{"formula": "Pd6Si", "sg": "P4/mmm", "case": "pressure: 4 GPa", "xc": "r2SCAN+SOC", "volume [Å³/atom]": 14.8}